Computed values

Calculations on Mn at the Si position (MnSi) in 4H-SiC (4H, Si(k) site, charge state -1, 4 unpaired electrons, free-carrier scattering neglected, directionally averaged) with HSE06 (partly with r²SCAN force constants) + T-matrix and Boltzmann transport (remark: the same calculation in r2SCAN missed its lab check on dopants that give free carriers; the defect's scattering is probably a little low; leaves out scattering by the defect's spin or reorientation; rough, as it's largely extrapolated to long waves; rough, as its electronic state depends on the k-points) yield a lattice thermal conductivity at room temperature for a defect concentration of 1 × 10²¹ cm⁻³ of 69.1 W/(m·K).